Task: estimate the r2SCAN meta-GGA result for a Cd-for-Cu substitution (Cd(Cu)) in quadruple perovskite NaCu3V4O12 (1 in 6) (remark: doubtful: the cells may differ in a second way, such as a distortion that only some of them made, so their differences needn't come from the stated change).
Answer: D(E) averaged from about 0.4 eV below to about 0.4 eV above E_F 0.311 states/eV per atom

Q: What does DFT-LDA give for the BaPd2Au(11-20) surface (R-3m) (11.6 Å film)?
A: The D(E) averaged from about 0.2 eV below to about 0.2 eV above E_F is 0.367 states/eV per atom.

Task: estimate the DFT-LDA result for the BaCuAs(001) surface (P213) (13.2 Å film).
Answer: calculated E_gap 0.64 eV

Q: What does r2SCAN meta-GGA give for Fe2Co2Ni (I4mm)?
A: The D(E) averaged from about 0.2 eV below to about 0.2 eV above E_F is 0.811 states/eV per atom, the electron spin polarization in an energy window around E_F is -68.94 % and the maximum spin magnetic moment on a single atom is 2.906 μ_B.

Q: What does GFN1-xTB (tight binding) give for neutral O in an interstitial position (O(i)) in TiMo3Se7Te (P1) (24-atom cell) (remark: doubtful: it relaxed to a cell whose proportions differ from the given one's by over 8%)?
A: The D(E) averaged from about 0.4 eV below to about 0.4 eV above E_F is 0.351 states/eV per atom.

Q: What does HSE03 give for neutral antisite Cu on the Pd sublattice (CuPd) in ZrTiPd2Cu2Al2 (P-4m2) (32-atom cell)?
A: The D(E) averaged from about 0.4 eV below to about 0.4 eV above E_F is 0.321 states/eV per atom.

Q: What does HISS give for the In3AsSSe2(100) surface (Pmn21) (10.3 Å film)?
A: The ionization energy is 6.35 eV.

Task: estimate the DFT (PBEsol) result for the TaAu4(110) surface (I4/mmm) (4.1 Å film).
Answer: electron work function 4.97 eV

Task: estimate the HISS result for the LiAgC2(11-20) surface (P-6m2) (5.6 Å film).
Answer: ionization energy 6.86 eV

Q: What does B1WC give for Ag2CuPSe4 (C2)?
A: The calculated E_gap is 1.26 eV.

Q: What does r2SCAN+rVV10 give for a Ga-for-Ni substitution (GaNi) (next to 7 Al, 1 Cu and 6 Ni) in Ni6CuAl5 (C2/m) (1 in 12) (remark: doubtful)?
A: The substitution energy is 1.23 eV.

Q: What does HSE06+D3 give for Sb4TeSe3Br4 (P3m1)?
A: The average volume per atom is 31.3 Å³/atom.

Task: estimate the r2SCAN meta-GGA result for neutral antisite Ag on the Pd sublattice (AgPd) (next to 2 Ag and 10 Pd) in Pd3Ag (Cmmm) (32-atom cell).
Answer: mean radial displacement of the defect's first coordination shell (positive outward) 0.014 Å and maximum atomic displacement in the host lattice 0.020 Å

Task: estimate the r2SCAN+D3(BJ)-ATM result for a neutral Ti interstitial in Ti4N (Pm-3m) (35-atom cell, N-rich).
Answer: formation energy E_f 4.71 eV

Task: estimate the r2SCAN meta-GGA result for the (010) surface of Nb2IrPdSi2 (Pmc21) (14.6 Å film).
Answer: D(E) averaged from about 0.2 eV below to about 0.2 eV above E_F 0.660 states/eV per atom

Q: What does SOGGA give for TiNi8 (I4/mmm) (remark: doubtful: it includes the strain energy of another functional's geometry)?
A: The ΔH_f is -0.21 eV per atom.

Q: What does optB88-vdW give for the Sc2Zr2O7(010) surface (C2/m) (8.9 Å film)?
A: The ionization energy is 6.93 eV.

Q: What does PBEsol+D3(BJ) give for Ca6Mg5Al (Immm)?
A: The calculated E_gap is 0.00 eV.

Q: What does DFT (PBEsol) give for Zn2Ge2AsSb3 (C2)?
A: The ΔH_f is 0.00 eV per atom.

Q: What does SOGGA give for the Cd2Hg3S3Se2(010) surface (Imm2) (6.3 Å film)?
A: The ionization energy is 5.34 eV.

Task: estimate the DFT (PBEsol) result for the CaLaAuZn(110) surface (F-43m) (7.7 Å film).
Answer: D(E) averaged from about 0.2 eV below to about 0.2 eV above E_F 0.953 states/eV per atom

Task: estimate the PET-MAD-S 1.6 (machine-learned potential) result for a Zr-for-Mo substitution (ZrMo) in MoP (P3m1) (1 in 18).
Answer: substitution energy -0.93 eV

Task: estimate the r2SCAN meta-GGA result for Ti2TaNbSe8 (Cm).
Answer: D(E) averaged from about 0.4 eV below to about 0.4 eV above E_F 0.390 states/eV per atom

Q: What does r2SCAN meta-GGA give for the (100) surface of Na2MgSnSe4 (I-4) (10.3 Å film)?
A: The CBM depth below vacuum is 4.10 eV.

Task: estimate the PET-MAD-S 1.6 (machine-learned potential) result for the (100) surface of ScAsTe (P4/nmm) (3.9 Å film).
Answer: surface energy 0.38 J m-2

Task: estimate the vdW-DF-cx result for a Co-for-Pd substitution (CoPd) in delta-Pd2Al3 (1 in 18) (remark: doubtful: it includes the strain energy of another functional's geometry).
Answer: substitution energy 0.62 eV

Task: estimate the HSE06 hybrid DFT result for a Ge-for-Si substitution (GeSi) in YCuSi (P63/mmc) (1 in 8).
Answer: substitution energy -0.14 eV

Task: estimate the HSE06 hybrid DFT result for a Zn-for-Ga substitution (ZnGa) (site 4 of 5) in InGa5PAs5 (Pm) (1 in 10).
Answer: calculated maximum bandgap in the neighbourhood of the Fermi energy 1.145 eV and calculated energy gap between occupied and unoccupied states 0.000 eV

Q: What does r2SCAN+D3(BJ) give for a neutral missing Te atom (VTe) (site 3 of 4) in Hf3Zr2S6Te4 (P1) (30-atom cell)?
A: The mean radial displacement of the defect's first coordination shell (positive outward) is 0.212 Å and the maximum atomic displacement in the host lattice is 0.264 Å.

Q: What does DFT (PBEsol) give for FePt4Ni4 (I4/mmm)?
A: The bulk modulus is 248 GPa.

Task: estimate the r2SCAN+SOC result for Ir2AuZn3 (P4/mmm).
Answer: D(E) averaged from about 0.2 eV below to about 0.2 eV above E_F 0.289 states/eV per atom

Q: What does PET-OMat-S (machine-learned potential) give for LaGa2Ge2 (P-3m1)?
A: The C44 is 41.53 GPa, the ν_H is 0.265, the polycrystalline longitudinal sound velocity is 4.145 km s⁻¹, the isotropic aggregate V_S is 2.342 km s⁻¹ and the Debye temperature Θ_D from the average sound velocity is 271.4 K.